Calculated properties

At the PET-MAD-S 1.6 (machine-learned potential) level, trigonal CdZn₃S₃Te (P3m1, no. 156) (remark: without LO-TO splitting) shows a top optical phonon of 330 cm-1.

According to HSE06+D3(BJ), rhombohedral Y₃B₂ (R3̄m, no. 166) (on the lattice of Y3C2) (remark: without LO-TO splitting) has a top optical phonon of 510 cm-1.

According to DFT-PBEsol, Lu2InSn3O6 (C2/m) (-3% biaxial strain in the (010) plane) (remark: without LO-TO splitting) has a top optical phonon of 582 cm-1.

At the PET-OMat-S+D3(BJ) (machine-learned potential) level, triclinic NbTe₂Br₂ (P1̄, no. 2) (+1.5% biaxial strain in the (001) plane) (remark: without LO-TO splitting) shows a top optical phonon of 253 cm-1.

According to DFT (r2SCAN), orthorhombic Pb₃Ge₅ (Amm2, no. 38) (on the lattice of Sn3Ge5) (remark: without LO-TO splitting) has a top optical phonon of 254 cm-1.

According to DFT (r2SCAN), tetragonal sodium niobate (NaNbO₃) (P4mm, no. 99) (remark: without LO-TO splitting) has a top optical phonon of 675 cm-1.

According to hybrid DFT (HSE06), rhombohedral CdZn₄O₅ (R3m, no. 160) (+2% biaxial strain in the (0001) plane) (remark: without LO-TO splitting) has a top optical phonon of 575 cm-1.

At the DFT-PBEsol level, rhombohedral CdHg₂Zn₂Se₅ (R3m, no. 160) (remark: without LO-TO splitting) shows a top optical phonon of 222 cm-1.

At the SevenNet-0 (machine-learned potential) level, orthorhombic Ba₂SrO₃ (Immm, no. 71) (remark: without LO-TO splitting) shows a top optical phonon of 309 cm-1.

According to DFT-PBEsol, rhombohedral SbInF₆ (R3̄, no. 148) (remark: without LO-TO splitting) has a top optical phonon of 533 cm-1.

According to DFT (r2SCAN), monoclinic BaSrBi₂S₅ (Cm, no. 8) (+1.2% shear strain between [100] and [010]) (remark: without LO-TO splitting) has a top optical phonon of 277 cm-1.

According to B3LYP, orthorhombic Li₂SiSe₃ (Imm2, no. 44) (on the lattice of Li2GeSe3) (remark: without LO-TO splitting) has a top optical phonon of 460 cm-1.

According to PET-MAD-S 1.6 (machine-learned potential), tetragonal CaMgPd₂Zn (I4̄m2, no. 119) (remark: without LO-TO splitting) has a top optical phonon of 273 cm-1.

According to hybrid DFT (HSE06), tetragonal ScRh₂NiB (P4/mmm, no. 123) (remark: without LO-TO splitting) has a top optical phonon of 583 cm-1.

According to BEEF-vdW, Mg2Pt6B (Fm-3m) (remark: without LO-TO splitting) has a top optical phonon of 588 cm-1.

According to DFT (r2SCAN), rhombohedral NiSnF₆ (R3̄, no. 148) (-2% uniaxial strain along [0001]) (remark: without LO-TO splitting) has a top optical phonon of 616 cm-1.